First-principles data

r²SCAN predicts that an H atom (of a hydroxyl; nearest O at 1.110 and 1.260 Å; its O has Ga at 1.83 Å (which has 4 O), In at 2.16 Å (6 O), In at 2.26 Å (7 O)) at interstitial H (charge +1; as a hydroxyl; nearest metals Ga at 2.4 Å, Ga at 2.5 Å, In at 2.6 Å, In at 2.6 Å and In at 2.7 Å) in amorphous In-Ga oxide (In:Ga = 1:1) (remark: such values missed their lab check, which had only other elements; a learned potential made the glass) has a ²H QCC (C_Q) of 0.055 MHz and a quadrupole asymmetry parameter η of 0.22. LAK on r²SCAN geometries gives an H atom (neighbours Ga at 1.60 Å (which has 3 O), Zn at 1.77 Å (3 O); nearest O at 2.78 and 2.79 Å) at an O vacancy holding two H (charge +2; as one H on metal and a hydroxyl; the missing O was bonded to 2 Ga and 1 Zn; nearest metals Ga at 1.5 Å, Zn at 2.4 Å, Ga at 2.5 Å, Zn at 3.1 Å and Zn at 3.3 Å) in amorphous ternary oxide containing gallium and zinc in a mole ratio of 1 to 1 (remark: such values missed their lab check, which had only other elements; a learned potential made the glass) a ²H QCC (C_Q) of 0.080 MHz and a quadrupole asymmetry parameter η of 0.29. r²SCAN gives an H atom (of a hydroxyl; nearest O at 0.986 and 1.72 Å; its O has In at 2.25 Å (which has 3 O), In at 2.27 Å (6 O), In at 2.34 Å (6 O)) at interstitial H (charge -1; as a hydroxyl; nearest metals In at 2.3 Å, Zn at 2.5 Å, In at 2.5 Å, In at 2.7 Å and Zn at 3.0 Å) in a-In–Ga–Zn–O with cation ratio In:Ga:Zn = 5:1:3 (remark: such values missed their lab check, which had only other elements; a learned potential made the glass; metals trap two of the electrons, and in HSE06 such forms are almost never as stable as charge +1; includes a lasting rearrangement of the glass) a ²H QCC (C_Q) of 0.231 MHz and a quadrupole asymmetry parameter η of 0.04. LAK on r²SCAN geometries predicts that an H atom (neighbours Ga at 1.67 Å (which has 2 O), Zn at 1.84 Å (3 O); nearest O at 2.73 and 2.77 Å) at an O vacancy holding two H (charge 0; as two H on metals; the missing O was bonded to 1 In, 1 Ga and 2 Zn; nearest metals Ga at 1.6 Å, Zn at 1.9 Å, In at 2.5 Å, Zn at 2.7 Å and Zn at 3.4 Å) in amorphous In-Ga-Zn oxide (In:Ga:Zn = 4:2:3) (remark: such values missed their lab check, which had only other elements; a learned potential made the glass) has a ²H QCC (C_Q) of 0.050 MHz and a quadrupole asymmetry parameter η of 0.54. LAK on r²SCAN geometries gives an H atom (neighbours Zn at 1.65 Å (which has 3 O), In at 1.99 Å (5 O); nearest O at 2.65 and 2.68 Å) at an O vacancy holding one H (charge -1; as H on metal; the missing O was bonded to 3 In and 1 Zn; nearest metals In at 2.1 Å, In at 2.1 Å, Zn at 2.2 Å, In at 2.6 Å and Zn at 3.7 Å) in amorphous In-Ga-Zn oxide (In:Ga:Zn = 10:1:1) (remark: such values missed their lab check, which had only other elements; a learned potential made the glass; it may ionize in a larger cell; metals trap two of the electrons, and in HSE06 such forms are almost never as stable as charge +1) a ²H QCC (C_Q) of 0.059 MHz and a quadrupole asymmetry parameter η of 0.41. HSE06 on r²SCAN geometries gives an H atom (of a hydroxyl; nearest O at 0.990 and 1.84 Å; its O has Zn at 2.02 Å (which has 4 O), In at 2.19 Å (6 O), In at 2.35 Å (6 O)) at interstitial H (charge +1; as a hydroxyl; nearest metals Zn at 2.3 Å, In at 2.6 Å, In at 2.6 Å, In at 2.6 Å and In at 3.0 Å) in amorphous In-Ga-Zn oxide (In:Ga:Zn = 3:1:1) (remark: such values missed their lab check, which had only other elements; a learned potential made the glass; the structure isn't a minimum in HSE06; includes a lasting rearrangement of the glass) a ²H QCC (C_Q) of 0.224 MHz and a quadrupole asymmetry parameter η of 0.08. r²SCAN predicts that an H atom (of a hydroxyl; nearest O at 0.984 and 1.76 Å; its O has Zn at 1.97 Å (which has 4 O), Zn at 2.06 Å (4 O), Ga at 2.10 Å (5 O)) at interstitial H (charge +1; as a hydroxyl; nearest metals Zn at 2.3 Å, Zn at 2.5 Å, Ga at 2.7 Å, Ga at 3.0 Å and In at 3.0 Å) in amorphous InGaZnO4 (cooled at 270 K/ps) (remark: such values missed their lab check, which had only other elements; a learned potential made the glass) has a ²H QCC (C_Q) of 0.236 MHz and a quadrupole asymmetry parameter η of 0.05. r²SCAN predicts that an H atom (of a hydroxyl; nearest O at 0.983 and 1.90 Å; its O has Ga at 1.94 Å (which has 5 O), In at 2.26 Å (4 O), In at 2.50 Å (6 O)) at interstitial H (charge -1; as a hydroxyl; nearest metals Ga at 2.5 Å, In at 2.7 Å, In at 2.8 Å, In at 3.0 Å and In at 3.1 Å) in amorphous In-Ga oxide (In:Ga = 2:1) (remark: such values missed their lab check, which had only other elements; a learned potential made the glass; it may ionize in a larger cell; metals trap two of the electrons, and in HSE06 such forms are almost never as stable as charge +1; includes a lasting rearrangement of the glass) has a ²H QCC (C_Q) of 0.238 MHz and a quadrupole asymmetry parameter η of 0.02. LAK on r²SCAN geometries predicts that an H atom (neighbours In at 1.79 Å (which has 5 O), In at 1.86 Å (4 O); nearest O at 2.42 and 2.47 Å) at an O vacancy holding two H (charge 0; as two H on metals; the missing O was bonded to 1 In, 2 Ga and 1 Zn; nearest metals Ga at 1.7 Å, Zn at 1.8 Å, In at 2.2 Å, Ga at 3.1 Å and In at 3.7 Å) in a-In–Ga–Zn–O with cation ratio In:Ga:Zn = 2:1:1 (remark: such values missed their lab check, which had only other elements; a learned potential made the glass) has a ²H QCC (C_Q) of 0.078 MHz and a quadrupole asymmetry parameter η of 0.33. HSE06 on r²SCAN geometries gives an H atom (neighbours Ga at 1.56 Å (which has 3 O), In at 2.33 Å (5 O); nearest O at 2.52 and 2.66 Å) at an O vacancy holding one H (charge +1; as H on metal; the missing O was bonded to 2 In and 2 Ga; nearest metals Ga at 1.9 Å, In at 2.3 Å, Ga at 2.4 Å, In at 2.5 Å and Ga at 3.4 Å) in amorphous In-Ga oxide (In:Ga = 3:1) (remark: such values missed their lab check, which had only other elements; a learned potential made the glass; the structure isn't a minimum in HSE06; includes a lasting rearrangement of the glass) a ²H QCC (C_Q) of 0.083 MHz and a quadrupole asymmetry parameter η of 0.08. LAK on r²SCAN geometries gives an H atom (neighbours In at 1.78 Å (which has 4 O); nearest O at 2.49 and 2.62 Å) at an O vacancy holding one H (charge -1; as H on metal; the missing O was bonded to 2 In and 1 Ga; nearest metals In at 1.6 Å, Ga at 2.4 Å, In at 2.4 Å, Ga at 2.8 Å and Zn at 3.1 Å) in a-In–Ga–Zn–O with cation ratio In:Ga:Zn = 2:3:1 (remark: such values missed their lab check, which had only other elements; a learned potential made the glass; metals trap two of the electrons, and in HSE06 such forms are almost never as stable as charge +1) a ²H QCC (C_Q) of 0.045 MHz and a quadrupole asymmetry parameter η of 0.31. r²SCAN predicts that an H atom (neighbours Zn at 1.67 Å (which has 3 O), Zn at 1.76 Å (3 O), Zn at 1.92 Å (3 O); nearest O at 2.46 and 2.78 Å; H at 2.07 Å) at an O vacancy holding two H (charge 0; as two H on metals; the missing O was bonded to 1 Ga and 3 Zn; nearest metals Zn at 2.0 Å, Ga at 2.2 Å, Zn at 2.3 Å, Zn at 2.3 Å and Ga at 3.3 Å) in amorphous ternary oxide containing gallium and zinc in a mole ratio of 1 to 2 (remark: such values missed their lab check, which had only other elements; a learned potential made the glass) has a ²H QCC (C_Q) of -0.046 MHz and a quadrupole asymmetry parameter η of 0.16.